First-principles data

Compound, Space group, Case, Theory, Result
InGaAl₂N₄, "I-42m, #121", under +4.5% shear between [100] and [001], GGA-PBE, average nearest-neighbor distance 1.948 angstrom; minimum first-shell distance around Ga 1.957 angstrom; maximum first-shell bond length around gallium 1.989 angstrom
ordered Hf₀.₇₅Zr₀.₂₅O₂, "P-42m, #111", +2.4% biaxial (001) strain at constant perpendicular cell length, GGA-PBE, average nearest-neighbor distance 2.095 angstrom; minimum first-shell distance around Zr 2.101 angstrom; maximum first-shell bond length around zirconium 2.101 angstrom
ZrSe₂ (zirconium diselenide), -, freestanding sheet, GGA-PBE, average nearest-neighbor distance 2.702 angstrom; thickness t measured between outermost atomic centres 3.163 angstrom; a 3.794 angstrom; average Zr-site bond length (6 nearest neighbors) 2.702 angstrom
Rb₂AgInCl₆ double perovskite, -, in the unit cell of Cs₂AgInCl₆, GGA-PBEsol, average nearest-neighbor distance 2.773 angstrom; average Rb-site bond length (12 nearest neighbors) 3.671 angstrom
ordered NiSi₀.₂₅Ge₀.₇₅, "Pm, #6", +2% biaxial (001) strain at constant perpendicular cell length, GGA-PBE, average nearest-neighbor distance 2.361 angstrom; minimum first-shell distance around Ge 2.370 angstrom; maximum first-shell bond length around germanium 2.918 angstrom
ordered RbCl₀.₆Br₀.₄, "Immm, #71", in the unit cell of K₅Cl₃Br₂, GGA-PBEsol, average nearest-neighbor distance 3.145 angstrom; average Rb-site bond length (6 nearest neighbors) 3.188 angstrom
Sn₂HfTe₄Se₂, -, "freestanding sheet, in the unit cell of Sn₂GeTe₄Se₂", r²SCAN, average nearest-neighbor distance 2.786 angstrom; thickness t measured between outermost atomic centres 3.714 angstrom; average Hf-site bond length (6 nearest neighbors) 2.808 angstrom
Co₂PtNi₂, "R-3m, #166", +1.6% biaxial (0001) strain at constant perpendicular cell length, GGA-PBEsol, average nearest-neighbor distance 2.473 angstrom; minimum first-shell distance around Pt 2.612 angstrom; maximum first-shell bond length around platinum 2.650 angstrom
In₃GaPSb₃, "Pmm2, #25", +3.6% axial strain along [001] at fixed cross-section, GGA-PBE, average nearest-neighbor distance 2.755 angstrom; minimum first-shell distance around In 2.684 angstrom; maximum first-shell bond length around indium 2.872 angstrom
Cs₂AgBiBr₆ (cesium silver bismuth bromide), "P4/mmm, #123", +4.5% axial strain along [100] at fixed cross-section, GGA-PBEsol, average nearest-neighbor distance 3.002 angstrom; minimum first-shell distance around Ag 2.811 angstrom; maximum first-shell bond length around silver 2.937 angstrom
Sr₃Hf₂ZrO₉, "P4/mmm, #123", +3% biaxial (001) strain at constant perpendicular cell length, r²SCAN, average nearest-neighbor distance 2.261 angstrom; minimum first-shell distance around Hf 2.048 angstrom; maximum first-shell bond length around hafnium 2.122 angstrom
NiCu, "Pm-3m, #221", in the unit cell of NiAl, GGA-PBE, average nearest-neighbor distance 2.506 angstrom; average Cu-site bond length (8 nearest neighbors) 2.506 angstrom
La2SSe2, -, sheet, GGA-PBE, average nearest-neighbor distance 2.936 angstrom; thickness t measured between outermost atomic centres 6.346 angstrom; a 4.416 angstrom; average La-site bond length (6 nearest neighbors) 3.010 angstrom
Au₁₀SnBi, "C2, #5", +1.6% axial strain along [100] at fixed cross-section, GGA-PBE, average nearest-neighbor distance 2.924 angstrom; minimum first-shell distance around Sn 2.955 angstrom; maximum first-shell bond length around tin 3.074 angstrom
Ca3Zr3Sn2C2, P-4m2, on the lattice of Sr3Zr3Sn2C2, GGA-PBEsol, average nearest-neighbor distance 2.576 angstrom; average Ca-site bond length (2 nearest neighbors) 2.489 angstrom
In4PO4I, C2/m, "+3% uniaxial strain along [100], other dimensions held", r²SCAN, average nearest-neighbor distance 2.280 angstrom; minimum first-shell distance around P 2.689 angstrom; maximum first-shell bond length around phosphorus 2.689 angstrom
InBNP, P3m1, "-2.4% biaxial strain in the (0001) plane, other dimensions held", GGA-PBEsol, average nearest-neighbor distance 1.794 angstrom; minimum first-shell distance around B 1.527 angstrom; maximum first-shell bond length around boron 1.527 angstrom
WCrO₄, "Immm, #71", under +4.5% shear between [001] and [010], GGA-PBE, average nearest-neighbor distance 1.958 angstrom; minimum first-shell distance around O 1.929 angstrom; maximum first-shell bond length around oxygen 2.027 angstrom
BaPbSn₂O₆, "P4/mmm, #123", +1.6% axial strain along [110] at fixed cross-section, r²SCAN, average nearest-neighbor distance 2.226 angstrom; minimum first-shell distance around O 2.033 angstrom; maximum first-shell bond length around oxygen 2.073 angstrom
TiVO₄, "I-4m2, #119", +1.5% biaxial (001) strain at constant perpendicular cell length, LDA, average nearest-neighbor distance 1.914 angstrom; minimum first-shell distance around Ti 1.930 angstrom; maximum first-shell bond length around titanium 1.987 angstrom
Li₂TeO₃ (lithium tellurite), "Cc, #9", +1% biaxial (100) strain at constant perpendicular cell length, LDA, average nearest-neighbor distance 1.914 angstrom; minimum first-shell distance around O 1.887 angstrom; maximum first-shell bond length around oxygen 2.243 angstrom
RuVO4, P21/c, "+2% biaxial strain in the (001) plane, other dimensions held", GGA-PBEsol, average nearest-neighbor distance 1.952 angstrom; minimum first-shell distance around Ru 1.996 angstrom; maximum first-shell bond length around ruthenium 2.024 angstrom
La₂MnCoSi₂, "P-4m2, #115", +2% biaxial (001) strain at constant perpendicular cell length, GGA-PBE, average nearest-neighbor distance 2.601 angstrom; minimum first-shell distance around Mn 2.380 angstrom; maximum first-shell bond length around manganese 2.380 angstrom
GeSi₂O₆, "C2, #5", +3% biaxial (001) strain at constant perpendicular cell length, GGA-PBEsol, average nearest-neighbor distance 1.640 angstrom; minimum first-shell distance around O 1.624 angstrom; maximum first-shell bond length around oxygen 1.743 angstrom